8-formula-unit anatase TiO2 cell containing 1 substitutional Lu_Ti and 1 interstitial H_i, energetically most favorable arrangement found, no external stress, Cm space group, axes of the anatase parent cell with a ≤ b by DFT-LDA (remark: the same calculation in r2SCAN+rVV10 missed its lab check) => soft-mode share of the ionic permittivity along c 0.10
16-formula-unit anatase TiO2 cell containing 1 substitutional Al_Ti and 1 interstitial H_i, most stable arrangement identified, P1 cell fully relaxed at 0 GPa, ideal anatase axis convention with a ≤ b by DFT-LDA (remark: the same calculation in r2SCAN+rVV10 missed its lab check) => soft-mode share of the ionic permittivity along c 0.24